DFT results

With r2SCAN, we obtain for Cl replacing Se (site 5 of 5) in SSeZr [No. 156] (1 in 15) (remark: doubtful: it includes the strain energy of another functional's geometry) a substitutional energy of -0.58 eV.
With r2SCAN, we obtain for Zr replacing Ti in intermetallic TiNiAl<sub>5</sub> [No. 160] (1 in 4) a substitutional energy of 0.35 eV.
With PBEsol, we obtain for Se replacing P in As<sub>2</sub>In<sub>4</sub>PSb [No. 115] (1 in 4) a substitutional energy of -0.21 eV.
Calculations on Si replacing Fe in L12 FePt<sub>3</sub> (1 in 8) with TM (remark: not the ground state; doubtful: it includes the strain energy of another functional's geometry) yield a substitutional energy of -0.62 eV.
Calculations on Lu replacing Mo in molybdenum phosphide (MoP) [No. 156] (1 in 18) with PET-MAD-S 1.6 (machine-learned potential) yield a substitutional energy of -0.39 eV.
Calculations on Pt substituting for Ag (site 6 of 6) in Ag2Cu [P3m1] (1 in 24) with LDA (remark: doubtful: it includes the strain energy of another functional's geometry) yield a substitutional energy of -0.36 eV.
Calculations on Zr substituting for La in La2NiCuGe2 [P-6m2] (1 in 8) with HSE06 yield a substitutional energy of 0.77 eV.
Calculations on Zr substituting for Ag in AgGaTe2 [I-42d] (1 in 8) with PBEsol yield a substitutional energy of 1.00 eV.
With r2SCAN+SOC, we obtain for Ga substituting for Si in MgRuRhSi [F-43m] (1 in 8) a substitutional energy of 0.87 eV.
Calculations on Ca replacing Au (next to 10 Au and 2 Sn) in intermetallic Au<sub>5</sub>Sn [No. 155] (1 in 20) with HSE06 (remark: doubtful: it includes the strain energy of another functional's geometry) yield a substitutional energy of -1.57 eV.
With MACE-MPA-0 (machine-learned potential), we obtain for Au replacing Pt (6-fold site) in intermetallic PuPt<sub>5</sub> [No. 216] (1 in 20) (remark: not the ground state) a substitutional energy of 0.49 eV.
With r2SCAN+rVV10, we obtain for Se substituting for Br in Y2O2BrI [P4mm] (1 in 4) a substitutional energy of 2.59 eV.
With SevenNet-l3i5 (machine-learned potential), we obtain for P replacing O in rhombohedral BaBiO<sub>3</sub> [No. 148] (1 in 18) a substitutional energy of 4.29 eV.
Calculations on Ga substituting for Zn (site 2 of 2) in HgZnTe2 [P2] (1 in 6) with PBEsol (remark: doubtful) yield a substitutional energy of 0.73 eV.
With PBEsol, we obtain for As replacing Sn (next to 2 Si and 2 Sn) in ordered Si<sub>0.5</sub>Sn<sub>0.5</sub> [No. 1] (1 in 16) a substitutional energy of -0.02 eV.
Calculations on Ti replacing Ta in tantalum rhodium silicide (TaRhSi) [No. 62] (1 in 8) with MACE-MPA-0 (machine-learned potential) yield a substitutional energy of -0.50 eV.